| crystal | case | method | remark | BE(Ir 4f7/2) relative to the Fermi edge with single-line experimental calibration [eV] | Ir 4f7/2 BE shift from the substrate signal [eV] |
|---|---|---|---|---|---|
| p(2×2)-O/Ir(111) (0.25 ML, fcc hollow) | surface Ir atom (bonded to O and 9 Ir, and to Co of the adsorbate; 1.1 Å below the adsorbate-free surface's top heavy atom) beside intact adsorbed Co(CO)3(NO), surface coverage 0.98 nm⁻² | PBEsol ΔSCF on r2SCAN+rVV10 geometries | its lab check passed, but had no case like this; partly dissociated, with a bond stretched by over 18%; at best metastable, as a reacted form is lower | 60.77 | -0.04 |